First-principles data

Crystal, Space group, Functional, Remark, Maximum zone-center phonon frequency (no LO-TO splitting) [1/cm]
KNaMgTe₂ (potassium sodium magnesium telluride), I4̄m2, PET-OMat-S (machine-learned potential), without LO-TO splitting, 239